Computed values

crystal & symmetry & functional & remark & spin contribution to the Mn magnetic moment [μB] & lab value \\
\hline
manganese tetraboride & P2$_{1}$/c & HSEsol & - & 0.84 & - \\
alpha-manganese(II) molybdate & C2/m & vdW-DF-cx & - & 3.90 & - \\
h-holmium manganite & - & PBE+D3 & 4f moments left out & 3.03 & ordered moment = 3.5 μB (hexagonal, for Mn, 4.2 K) \\